Calculated properties

Task: estimate the r²SCAN on HSE06 geometries result for a Li-on-Ga substitution complexed with a Fe-on-Ga substitution in wurtzite GaN (charge -2, spin 5/2, about Cs symmetry, nucleus: N with 1 Fe at 1.88 Å, 2 Ga at 1.88 Å and 1 Li at 2.08 Å, 1.88 Å from the atom with the most spin) (remark: in a test radical the isotropic part was over 25% off the all-electron value).
Answer: isotropic ¹⁴N hyperfine coupling a 7.04 MHz and axial ¹⁴N hyperfine coupling b (A∥ = a + 2b) 0.91 MHz